Calculated properties

monoclinic Ti$_2$MoZr$_6$N$_3$ (space group C2/m), uniaxial strain ε = -1% along [010] by r²SCAN -> lattice constant a 5.249 Å, unit cell dimension b 9.978 Å, lattice parameter c 7.775 Å, mass per unit volume 6.437 g/cm3, mean nearest-neighbor separation 2.127 Å, shortest center-to-vertex distance in the Mo coordination polyhedron 2.066 Å
hexagonal Ru$_3$Sb (space group P6$_3$/mmc) by WC -> electronic DOS in a window of about ±0.2 eV centered on the Fermi energy 1.608 states/eV per atom
zincblende SiGe, uniaxial strain ε = +0.75% along [110] by WC -> frequency of the lowest Γ-point optical mode (negative values denote imaginary frequencies) 406.1 cm^-1
rhombohedral AgCl$_3$ (space group R-3m) by vdW-DF-cx (remark: doubtful: it relaxed to a cell whose proportions differ from the given one's by over 8%) -> frequency of the lowest Γ-point optical mode (negative values denote imaginary frequencies) 85.18 cm^-1
tetragonal LaLuCu$_2$O$_2$S$_2$ (space group P4mm) by SevenNet-0 (machine-learned potential) -> frequency of the lowest Γ-point optical mode (negative values denote imaginary frequencies) 28.88 cm^-1
monoclinic ZnN$_6$ (space group C2), -2.4% equibiaxial strain in (001) by r²SCAN -> lattice constant a 10.72 Å, unit cell dimension b 5.495 Å, mass per unit volume 2.599 g/cm3, mean nearest-neighbor separation 1.277 Å, shortest center-to-vertex distance in the N coordination polyhedron 1.134 Å, distance from N to its farthest first-shell neighbor 1.218 Å
orthorhombic CaZnHgF$_6$ (space group Imm2) by r²SCAN -> mass per unit volume 6.127 g/cm3, mean nearest-neighbor separation 2.218 Å, lattice constant a 3.832 Å, unit cell dimension b 5.362 Å, lattice parameter c 11.08 Å, avg. NN distance at the Zn site (8 neighbors) 2.215 Å
trigonal Si$_7$C$_5$ (space group P31m) by TPSS -> volume per atom 11.7 Å3/atom
MgCd2ZnSe4 (space group R3m) by SCAN+rVV10 -> hole eff. mass (directional harmonic avg.) 0.334 m₀
orthorhombic MgHfAg$_4$ (space group Cmmm) by r²SCAN+SOC -> volume per atom 17.9 Å3/atom
double perovskite NaLa$_2$TaO$_6$ by r²SCAN (remark: without LO-TO splitting) -> maximum zone-center phonon frequency (no LO-TO splitting) 737 cm^-1
monoclinic CsRbGaInO$_4$ (space group P2/m) by HSE06 -> calculated min. direct gap 3.792 eV
cubic V$_3$Ru (space group Pm-3n) by r²SCAN -> mass per unit volume 7.873 g/cm3, mean nearest-neighbor separation 2.445 Å, lattice constant a 4.749 Å, avg. NN distance at the V site (14 neighbors) 2.760 Å
monoclinic Ta$_9$Sn$_2$Pb (space group C2/m), -2.4% equibiaxial strain in (100) by r²SCAN (remark: without LO-TO splitting) -> maximum zone-center phonon frequency (no LO-TO splitting) 216 cm^-1
tetragonal Ag$_2$Pt$_3$Zn (space group P4/mmm) by PET-OMat-S (machine-learned potential) -> C$_{44}$ 55.94 GPa, Voigt-Reuss-Hill Poisson ratio ν$_{VRH}$ 0.375, polycrystalline longitudinal sound velocity 3.761 km/s, aggregate shear-wave velocity V$_S$ 1.683 km/s, Debye temperature from elastic constants 224.8 K
rhombohedral AlB$_3$N$_3$P (space group R3m) by MACE-MPA-0 (machine-learned potential) -> bulk modulus B 235 GPa
beta-MoSi2 (space group P6222), +1.2% biaxial strain in the (10-10) plane by HSE06 -> calculated band-gap energy 0.55 eV
vacancy-ordered double perovskite Cs$_2$ZrBr$_6$ by r²SCAN+D3(BJ) -> formation energy from the elements -2.12 eV/atom; vs experiment: formation enthalpy -1665 kJ/mol (298 K)
Ti4N3O (space group Cmmm) by r²SCAN+SOC -> volume per atom 9.6 Å3/atom
tetragonal SbSO (space group I4/mmm) by r²SCAN -> lattice constant a 3.825 Å, lattice parameter c 14.33 Å, mass per unit volume 5.380 g/cm3, mean nearest-neighbor separation 2.201 Å, average distance between Sb and its 4 nearest neighbours 2.275 Å
InAl2B2As5 (space group R3m) by r²SCAN -> volume per atom 20.2 Å3/atom
monoclinic SbNTe (space group P2$_1$/c), +3% equibiaxial strain in (001) by DD-RSH-CAM+SOC -> calculated band-gap energy 1.24 eV
rhombohedral AlN (space group R3m) by PBEsol+D3(BJ) (remark: doubtful: it includes the strain energy of another functional's geometry) -> relative energy vs. the wurtzite polymorph 14.05 meV atom⁻¹
MoSi2-type Zr$_2$Pd by PBEsol -> resistivity ρ at 300 K 19.8 μΩ·cm
ScPtNiCu (space group Pmmm) by HSE03 -> volume per atom 14.1 Å3/atom
tetragonal CaZnGe (space group P4/nmm) by r²SCAN -> resistivity ρ at 300 K 53.1 μΩ·cm
orthorhombic CuGaSTe (space group I2$_1$2$_1$2$_1$) by r²SCAN (remark: without LO-TO splitting) -> maximum zone-center phonon frequency (no LO-TO splitting) 302 cm^-1
Ag4TiGeS6 (space group P1, No. 1) by LDA (remark: doubtful: it includes the strain energy of another functional's geometry) -> formation energy referenced to the Cc phases of Ag$_2$GeS$_3$ and Ag$_2$TiS$_3$ -5.232 meV atom⁻¹
orthorhombic Al$_2$Ga$_2$N$_2$PAs (space group Fmm2) by r²SCAN -> mass per unit volume 4.363 g/cm3, mean nearest-neighbor separation 2.082 Å, lattice constant a 7.034 Å, unit cell dimension b 7.155 Å, lattice parameter c 9.901 Å, average distance between Ga and its 4 nearest neighbours 2.194 Å
Ta4RuCo (space group I422) by PET-OMat-S (machine-learned potential) -> C$_{44}$ 49.95 GPa, Voigt-Reuss-Hill Poisson ratio ν$_{VRH}$ 0.392, polycrystalline longitudinal sound velocity 4.312 km/s, aggregate shear-wave velocity V$_S$ 1.817 km/s, Debye temperature from elastic constants 240.2 K
Pt (space group Fm-3m), +2% uniaxial strain along [001] by MEAM (force field) -> strain-induced change in total energy 2.828 meV atom⁻¹, σ (uniaxial, tension positive) 3.085 GPa
cubic C (space group Fd-3m), -3% equibiaxial strain in (110) by PBEsol -> frequency of the lowest Γ-point optical mode (negative values denote imaginary frequencies) 1330 cm^-1, orientationally averaged electronic relative permittivity ε$_r$,∞ 5.816, mean long-wavelength refractive index 2.412; vs experiment: unstrained C (diamond, Fd-3m): electronic permittivity 5.7 (from n squared), refractive index 2.4 (293 K)